{"compound": "Ti4SiBi2", "space_group": "I4/mcm, no. 140", "system": "(101) facet, 4.4 Å film", "method": "r2SCAN meta-GGA", "near-Fermi-level density of states (DOS, window half-width ≈ 0.2 eV) [states/eV per atom]": 1.189}
{"compound": "Mo3Ta2S5Se5", "space_group": "P1, no. 1", "system": "Sb at the Mo position (next to 4 S and 2 Se), 1 in 6", "method": "rVV10", "near-Fermi-level density of states (DOS, window half-width ≈ 0.4 eV) [states/eV per atom]": 0.437}
{"compound": "half-Heusler BiPtCe", "method": "GGA-PBEsol", "remark": "doubtful", "near-Fermi-level density of states (DOS, window half-width ≈ 0.2 eV) [states/eV per atom]": 2.397}
{"compound": "NbTiSc2Ge2", "space_group": "P-4m2, no. 115", "system": "(001) facet, 7.3 Å film", "method": "HSE06 hybrid DFT", "near-Fermi-level density of states (DOS, window half-width ≈ 0.2 eV) [states/eV per atom]": 0.363}
{"compound": "SnZnSe2", "space_group": "Pmmn", "system": "neutral Se vacancy (4-fold site), 32-atom cell", "method": "r2SCAN meta-GGA", "mean outward NN displacement Δr around the defect [Å]": -0.226, "largest atomic shift in the host crystal [Å]": 0.251}
{"compound": "Ir6ZrHfB", "space_group": "F-43m, no. 216", "method": "WC", "remark": "doubtful: it includes the strain energy of another functional's geometry", "energy of mixing ΔE_mix (reference states: Zr2Ir6B and Hf2Ir6B, both in space group Fm-3m) [meV/atom]": 0.371}
{"compound": "BiSnAu2", "system": "(001) film, about 8 Å thick ({10-10} on the underlying hexagonal axes), with In for the outermost Bi", "method": "r2SCAN meta-GGA", "electron work function [eV]": 4.05}
{"compound": "Ge3N4", "system": "(0001) film, about 8 Å thick, with As for the outermost N", "method": "HSE06 hybrid DFT", "E_vac − E_CBM [eV]": 4.29}
{"compound": "SnNi2Sb", "system": "(010) film, about 10 Å thick (on the ordered crystal's own axes), with Ge for the outermost Sn", "method": "DFT-LDA", "near-Fermi-level density of states (DOS, window half-width ≈ 0.2 eV) [states/eV per atom]": 0.511}
{"compound": "Nb6CN2", "space_group": "P-31m, no. 162", "method": "r2SCAN meta-GGA", "cell volume per atom [Å^3/atom]": 13.7}
{"compound": "Sn2AgPdLa", "space_group": "P4/nmm, no. 129", "system": "(100) facet, 9.1 Å film", "method": "r2SCAN meta-GGA", "average distance from each atom to its closest neighbor [Å]": 2.799, "film thickness measured between the outermost atomic centers [Å]": 7.423, "separation of the closest pair of atoms [Å]": 2.594}
{"compound": "CuAu4Sr2Si3", "space_group": "P-4m2, no. 115", "system": "neutral antisite Cu on the Au sublattice (site 1 of 3), 30-atom cell, from the pure elements", "method": "PET-OMat-S (machine-learned potential)", "formation enthalpy [eV]": 0.46}
{"compound": "T′-CuLa2O4", "space_group": "I4/mmm, no. 139", "system": "Si at the Cu position, 1 in 5", "method": "GGA-PBEsol", "energy of substitution [eV]": -4.09}
{"compound": "AlVO3", "space_group": "P2_1/m, no. 11", "system": "(100) facet, 4.9 Å film", "method": "HISS", "remark": "not the ground state", "magnetic moment per atom [μB per atom]": 0.40}
{"compound": "Sn3ZrS5Se3", "space_group": "P3m1, no. 156", "system": "Te at the S position (site 3 of 5), 1 in 15", "method": "LC-ωPBE", "calculated maximum bandgap in the neighbourhood of the Fermi energy [eV]": 6.145, "calculated ε(lowest unoccupied) − ε(highest occupied) [eV]": 6.145}
{"compound": "WTaS2Se2", "space_group": "P3m1, no. 156", "system": "neutral antisite Se on the W sublattice, 24-atom cell", "method": "r2SCAN+rVV10", "near-Fermi-level density of states (DOS, window half-width ≈ 0.4 eV) [states/eV per atom]": 0.440}
{"compound": "AuNb", "space_group": "Cmme, no. 67", "system": "(100) facet, 7.2 Å film", "method": "MS-PBEl", "electron work function [eV]": 4.29}
{"compound": "ordered Cs0.5Li0.5I", "space_group": "Immm, no. 71", "system": "(100) facet, 11.7 Å film", "method": "HSE06 hybrid DFT", "calculated electronic band gap [eV]": 4.59}
{"compound": "Pt2HfMgSb2", "space_group": "Fdd2, no. 43", "system": "neutral antisite Hf on the Pt sublattice, 24-atom cell", "method": "GGA-PBEsol", "calculated ε(lowest unoccupied) − ε(highest occupied) [eV]": 0.000}
{"compound": "SiCO4", "space_group": "P1, no. 1", "method": "HSE06 hybrid DFT", "formation energy per atom [eV atom⁻¹]": -1.90}
{"compound": "NiPdGe", "space_group": "P4/nmm, no. 129", "system": "neutral antisite Ge on the Ni sublattice, 24-atom cell", "method": "HSE06 hybrid DFT", "near-Fermi-level density of states (DOS, window half-width ≈ 0.4 eV) [states/eV per atom]": 0.341}
{"compound": "Cr4Mo5", "space_group": "I4/mmm, no. 139", "system": "W at the Mo position (14-fold site), 6.67% W", "method": "r2SCAN meta-GGA", "lattice parameter a [Å]": 9.067, "unit-cell edge length c [Å]": 3.039, "average distance from the dopant site to its 14 nearest neighbors [Å]": 2.812, "ΔV/V (per-atom volumes) [%]": -0.001}
{"compound": "Mg4KSb3", "space_group": "P4/mmm, no. 123", "system": "neutral K vacancy, 32-atom cell", "method": "HSE06 hybrid DFT", "calculated maximum bandgap in the neighbourhood of the Fermi energy [eV]": 1.274, "calculated ε(lowest unoccupied) − ε(highest occupied) [eV]": 0.000}
{"compound": "NiRh2ScB", "space_group": "P4/mmm, no. 123", "method": "r2SCAN+rVV10", "near-Fermi-level density of states (DOS, window half-width ≈ 0.4 eV) [states/eV per atom]": 0.153}